[ωB97M-V//ωB97X-D3(BJ)] gas-phase fragmentation of precursor ion MoH(CO)₂⁺ to product ion MoH(CO)⁺ and neutral CO (remark: not checked against measurements; a ground state's spin is unsure): E_diss at 0 K = 1.22 eV
[scalar-relativistic r²SCAN] Na–Ca pair (neutral atoms, isolated), putative electronic ground state: splitting between the two lowest-energy electron configurations found (R = 0.4 Å) = 0.51 eV, splitting between the two lowest-energy electron configurations found (R = 0.5 Å) = 1 eV, splitting between the two lowest-energy electron configurations found (R = 0.6 Å) = 0.80 eV, splitting between the two lowest-energy electron configurations found (R = 0.7 Å) = 0.16 eV, splitting between the two lowest-energy electron configurations found (R = 0.8 Å) = 0.51 eV, splitting between the two lowest-energy electron configurations found (R = 0.9 Å) = 0.71 eV